DFT results

Compound, Symmetry, experimental value, Theory, Remark, E_form [eV atom⁻¹]
ordered Sn0.75Si0.25O2, "Immm, orthorhombic", -, r²SCAN, doubtful: it includes the strain energy of another functional's geometry, -2.10
CaSn, "Cmcm, orthorhombic", formation enthalpy = -38 kcal/mol (298 K), PBEsol, -, -0.71
L12 LaPd3, "Pm-3m, cubic", -, PBEsol, -, -0.79
Ag3Rh, "Pm-3m, cubic", -, PBEsol, -, 0.24